Task: estimate the Boltzmann equation in the hybrid HSE06 result for O6 Ta1 V2 (space group #1).
Answer: off-diagonal share of the lattice thermal conductivity at 300 K in an HSE06 BTE calculation 2.74 % and HSE06-BTE average phonon linewidth normalized by frequency at 300 K 1.56 %